According to r2SCAN, Mg2GeSiO6 (R3, rhombohedral) (+1% (0001) biaxial strain) has a harmonic mean of the directional hole effective masses of 2.422 mₑ.